First-principles data

Compound  Space group  System  experiment  Functional  Remark  Top optical phonon [cm-1]
MgCdZnSe3 (magnesium cadmium zinc selenide)  P3m1  -  -  SevenNet-l3i5 (machine-learned potential)  without LO-TO splitting  277
YGaN2 (yttrium gallium nitride)  P-4m2  -  -  DFT-LDA  without LO-TO splitting  614
Al3P2As  P3m1  -  -  MACE-MPA-0 (machine-learned potential)  without LO-TO splitting  430
Au2AgIn  P-6m2  -  -  SevenNet-l3i5 (machine-learned potential)  without LO-TO splitting  162
InGaTe2 (indium gallium telluride)  I4/mcm  under uniaxial strain of +2.4% in the [001] direction, other dimensions fixed  -  PET-OMAD-S (machine-learned potential)  without LO-TO splitting  206
ZnHg3SSe3  R3m  -  -  DFT (PBE)  without LO-TO splitting  252
Be4TeO7  F-43m  -  -  DFT (PBEsol)  without LO-TO splitting  965
NbC (niobium carbide)  P-6m2  at the lattice parameters of WC  unstrained NbC (Fm-3m): zone-centre TO phonon 17 THz (zone-centre optical mode, TO and LO not distinguished)  DFT (PBEsol)  without LO-TO splitting  629